Simulation summary

DD-PBE0 on HSE06 geometries run on wurtzite AlN (P63mc), Tc on Al's site, charge +1, spin 1/2, about Cs symmetry, nucleus: Al with 4 N at 1.87 to 1.91 Å, 3.16 Å from the atom with the most spin, mean of 2 alike finished: e²qQ/h of ²⁷Al = 3.92 MHz, Voronoi atomic spin population ρ = 0.006 electrons